r²SCAN run on Sc2Hf4C3S3 (C2/c, No. 15) finished: plasma frequency = 3.85 eV, rms Fermi velocity = 4.87 ×10⁵ m/s, resistivity times mean free path = 17.1 ×10⁻¹⁶ Ω m², lowest plasma frequency = 1.19 eV, highest plasma frequency = 4.66 eV, resistivity times mean free path along best axis = 11.8 ×10⁻¹⁶ Ω m²